Task: estimate the r²SCAN+rVV10 result for C20H17NO (space group P-1).
Answer: splitting of the top two valence bands 0.01 eV

Task: estimate the HSE06 result for Au4SnP10 (space group R3m).
Answer: theoretical energy gap 0.00 eV

Q: What does r²SCAN give for WRhPd (space group Cmcm)?
A: The B_0 is 282 GPa.

Q: What does r²SCAN give for Ca5Sn4 (space group C2/m) (remark: metallic, and in good metals electrons carry most of the heat)?
A: The Pugh ratio (K/G) is 1.53, the speed of sound (longitudinal) is 4.27 km s⁻¹, the v_t is 2.52 km s⁻¹, the average acoustic velocity is 2.79 km s⁻¹, the Debye temp. is 265 K and the lower limit of lattice thermal conductivity is 0.53 W/(m K).